Simulation summary

r²SCAN run on La2Ni2ON3 in Fmmm finished: mean bond length at the N site for 2-fold coordination = 1.895 Å